We ran r²SCAN+rVV10 on rescaled r²SCAN geometries on a Brᵢ center in AlNi₃ (space group No. 221) (p(Br₂) = 1 bar, compound formation neglected) (remark: not checked against measurements; run without spin, though r2SCAN would give the crystal moments; the small cell strains the interstitial, raising its energy) and found that its log10 of the solubility in Br atoms per host atom (100 °C) is -82.6, its log10 of the solubility in Br atoms per host atom (400 °C) is -48.0 and its log10 of the solubility in Br atoms per host atom (800 °C) is -32.0.